Calculated properties

According to optPBE-vdW, BaSeBr in Immm has a lowest zone-centre optic mode frequency (negative when imaginary) of 43.85 cm^-1.